Calculated properties

Q: What does DD-PBE0 on HSE06 geometries give for interstitial iridium in baddeleyite-type HfO2 (charge 0, spin 1/2, about C1 symmetry, nucleus: Hf with 7 O at 2.09 to 2.27 Å and 1 Ir at 2.55 Å, 2.55 Å from the atom with the most spin) (remark: this charge is never the stable one)?
A: The spin density integrated over the atom's Voronoi cell is 0.065 electrons.

Task: estimate the r2SCAN meta-GGA result for a Zn atom (neighbours O at 1.95, 2.02, 2.03 and 2.04 Å; nearest metal Zn at 3.08 Å; 2.2 Å from the defect) at an O vacancy (charge +2; the missing O was bonded to 2 In and 1 Zn; nearest metals Zn at 2.2 Å, In at 2.6 Å, In at 2.6 Å, Zn at 2.9 Å and In at 3.1 Å) in amorphous In-Ga-Zn oxide (In:Ga:Zn = 3:1:2) (remark: not checked against measurements; a learned potential made the glass; without the cell's charged background, about 0.2 eV higher per unit of positive charge; with the core hole its sign may differ).
Answer: initial-state Zn 1s core-level shift (CLS) from the mean Zn binding energy in the defect-free film 0.55 eV and initial-state ΔBE(Zn 1s) vs. the same atom without the defect 0.79 eV

Task: estimate the r2SCAN meta-GGA result for a Zn atom (bonded to 4 O; 3.63 Å from the defect) at interstitial H (charge -1; as H on metal; nearest metals In at 1.8 Å, In at 2.0 Å, Zn at 2.5 Å, Zn at 2.7 Å and In at 2.9 Å) in non-crystalline In–Ga–Zn oxide with [In]:[Ga]:[Zn] = 5:1:3 (remark: such values missed their lab check; a learned potential made the glass; usually not the lowest form at this charge).
Answer: ⁶⁷Zn quadrupolar coupling constant C_Q 21.3 MHz and EFG tensor asymmetry 0.34

Q: What does r2SCAN meta-GGA give for barium on the aluminum site in cubic GaAl3P4 (gallium aluminum phosphide) (space group No. 215) (ordered alloy)?
A: The d_NN(Ba–P) at q = 0 is 2.83 Å, the magnitude of the Ba displacement from its lattice site for defect charge 0 is 0.51 Å, the d_NN(Ba–P) at q = -1 is 2.88 Å and the magnitude of the Ba displacement from its lattice site for defect charge -1 is 0.42 Å.

Task: estimate the DD-PBE0 on HSE06 geometries result for Y on Al's site next to interstitial O in alpha-Al2O3 (space group R-3c) (charge +2, spin 1, about C1 symmetry, nucleus: Al with 6 O at 1.80 to 2.04 Å, 3.19 Å from the atom with the most spin) (remark: the isotropic part lacks core polarization).
Answer: isotropic component of the aluminum-27 hyperfine interaction 6.78 MHz and axial part b of the aluminum-27 hyperfine interaction (A∥ = A_iso + 2b) 2.01 MHz

Q: What does HSE06 hybrid DFT give for an O vacancy with 2 N in place of 2 O beside it near the interface of amorphous Al2O3 on β-Ga2O3(-201) (1.1 Å deep, β-Ga2O3 side of interface 1) (remark: one site in one model; involves a charge at which two N have bonded as N2 or its anion; the defect moves or rebonds away from this site)?
A: The total spin magnetization in charge state +3 is 1 μB and the peak single-atom spin from Hirshfeld population analysis, on N, in the +3 charge state is 0.52 μB.

Q: What does r2SCAN meta-GGA give for F diffusion along the Σ5 (001) twist grain boundary in fcc Ir (remark: this method missed its lab check)?
A: The E_m(F_Ir–V_Ir) along [310] is 1.91 eV, the E_m(F_Ir–V_Ir) along [-130] is 1.92 eV, the activation energy for migration of interstitial F along [310] is 1.53 eV and the activation energy for migration of interstitial F along [-130] is 1.75 eV.

Task: estimate the r2SCAN meta-GGA result for a phosphorus antisite on the indium site next to interstitial hydrogen in InP (indium phosphide) (charge +1, C3v symmetry, local vibrational mode: the 3rd highest of 9 found about its light atoms, 2-fold degenerate) (remark: further local modes may be missing).
Answer: KE(defect P)/KE(mode) 0.46, weight in the mode's kinetic energy distribution (KED) of a single P at 2.27 Å from the defect P, highest of 3 such atoms 0.18, fraction of the mode's kinetic energy on one P atom 2.27 Å from the defect P (2nd largest among 3 such atoms) 0.16 and proportion of the mode's vibrational kinetic energy localized on one P neighbor 2.27 Å from the P of the defect (3rd highest of 3 such neighbors) 0.16